Computed values

Task: estimate the r2SCAN for the defects, against the other code's G0W0 band edges result for zircon-type yttrium arsenate [I4₁/amd, No. 141].
Answer: Fermi-level limit for hole doping measured upward from the one-shot GW valence band top 1.88 eV and n-type Fermi-level limit below the G₀W₀ conduction band edge 0.91 eV